With DFT (r2SCAN), we obtain for nickel chromium aluminum oxide (Ni$_{2}$CrAl$_{3}$O$_{8}$) (R-3m) a heat of formation of -2.53 eV per atom.
Calculations on ZrCu$_{2}$Sn intermetallic (P6$_{3}$/mmc) with DFT (PBEsol) yield a heat of formation of -0.33 eV per atom.
With TM, we obtain for Rh2SrSiGe (I4mm) a heat of formation of -0.87 eV per atom.
Calculations on europium nickel tin germanide (EuNiSnGe$_{2}$) (I4mm) with DFT (r2SCAN) (remark: doubtful: it includes the strain energy of another functional's geometry) yield a heat of formation of -0.47 eV per atom.
Calculations on Pt$_{2}$Mg$_{3}$ intermetallic (P-3m1) with DFT (PBEsol) yield a heat of formation of -0.65 eV per atom.
With DFT (PBEsol), we obtain for K5AgO2Te (P4/mmm) a heat of formation of -1.02 eV per atom.
Calculations on potassium lithium lanthanum iodide (KLi$_{2}$LaI$_{6}$) (R3) with DFT (r2SCAN) yield a heat of formation of -1.72 eV per atom.
With DFT (PBEsol), we obtain for cobalt chromium chloride (CoCrCl$_{6}$) (R-3) a heat of formation of -0.78 eV per atom.
With DFT (r2SCAN), we obtain for HfWMn$_{4}$ intermetallic (F-43m) a heat of formation of 0.18 eV per atom.
With DFT (PBEsol), we obtain for AgIn5 (Cmmm) a heat of formation of 0.03 eV per atom.
Calculations on Zr$_{3}$Ru$_{2}$Cu intermetallic (P4/mmm) with MACE-MPA-0 (machine-learned potential) yield a heat of formation of -0.45 eV per atom.
Calculations on vanadium sulfide (V$_{5}$S$_{2}$) (I4/mmm) with RPA@r2SCAN yield a heat of formation of -0.62 eV per atom.